{"formula": "MoPt2Pd2", "sg": "C2/m", "xc": "r2SCAN meta-GGA", "average nearest-neighbor distance around Mo (CN = 12) [Å]": 2.759}